Simulation summary

| crystal | symmetry | case | theory | surface energy σ [J/m2] |
|---|---|---|---|---|
| monoclinic PdAu<sub>2</sub>F<sub>8</sub> | #14 | (11-1) surface plane, half a layer of F termination above F (out of AuF), Au (out of AuF), half a layer of F and F | r2SCAN | 0.30 |
| cubic Ag<sub>3</sub>Sn<sub>2</sub>Ge<sub>3</sub>P<sub>6</sub> | #217 | (100) surface plane, half a layer of Ge termination above 2 Sn | r2SCAN | 0.94 |
| orthorhombic Hg(OH)F | #19 | (100) surface plane, H termination above O, F and 2 Hg | r2SCAN | 0.49 |
| orthorhombic SrCa<sub>2</sub>In<sub>2</sub>Ge | #63 | (100) surface plane, SrCa<sub>2</sub>In<sub>2</sub>Ge termination above SrCa<sub>2</sub>In<sub>2</sub>Ge | r2SCAN | 0.79 |
| rhombohedral Sc<sub>8</sub>C<sub>4</sub>N | #166 | (0001) surface plane, half a layer of N termination above 3 Sc | r2SCAN | 1.35 |
| orthorhombic Sr<sub>3</sub>BiP | #62 | (100) surface plane, 2 Sr termination above Bi | r2SCAN+rVV10 | 0.66 |
| triclinic C<sub>22</sub>H<sub>24</sub>CuN<sub>4</sub>O<sub>4</sub> | #2 | (010) surface plane, H (out of C<sub>2</sub>H) termination above CH<sub>2</sub>, 2 C (out of C<sub>2</sub>H) and H | r2SCAN+rVV10 | 0.12 |
| tetragonal Pd<sub>2</sub>OCl<sub>2</sub> | #141 | (112) surface plane, Cl termination above half a layer of Pd and PdO | r2SCAN | 0.64 |
| trigonal FeCo<sub>3</sub>Ga<sub>2</sub> | #164 | (10-11) surface plane, 0.5 Co (out of 3 Co) termination above half a layer of Ga, 2.5 Co (out of 3 Co) and Fe<sub>2</sub>Ga | r2SCAN | 2.32 |
| monoclinic Ca<sub>3</sub>Pd<sub>2</sub>P<sub>4</sub> | #12 | (010) surface plane, Ca<sub>3</sub>Pd<sub>2</sub>P<sub>4</sub> termination above Ca<sub>3</sub>Pd<sub>2</sub>P<sub>4</sub> | r2SCAN | 1.01 |
| La3CoGaS7 | P63 | (10-10) surface, ending in half a plane of Co over S, S, LaS, LaS, GaS, La, S, S, S, S, La, GaS, LaS, LaS, S, S and 2 Co | r2SCAN | 0.68 |
| cordierite (Mg<sub>2</sub>Al<sub>4</sub>Si<sub>5</sub>O<sub>18</sub>) | - | (111) surface plane, half a layer of O termination above MgO | r2SCAN | 1.68 |
| InMo<sub>6</sub>S<sub>8</sub> Chevrel phase | - | (11-20) surface plane, S termination above S | r2SCAN | 0.50 |
| Sr(OH)2 | Pnma | (100) surface, ending in H over H and O | r2SCAN | 0.32 |
| monoclinic Ag<sub>3</sub>BiTe<sub>4</sub> | #12 | (110) surface plane, half a layer of Ag termination above 2 Te | r2SCAN+rVV10 | 0.42 |
| monoclinic V<sub>2</sub>Te<sub>3</sub> | #12 | (20-1) surface plane, Te termination above Te and Te | r2SCAN+rVV10 | 0.16 |